Within PBEsol, tetragonal LiScO₂ (lithium scandium oxide) (P4₁2₁2, no. 92) (remark: without LO-TO splitting) is found to have a highest Γ-point phonon frequency of 693 cm⁻¹.

Within PBE, rhombohedral BaAl₂HfO₆ (R32, no. 155) (under 4.5 GPa pressure) is found to have an atomic volume of 11 A^3/atom.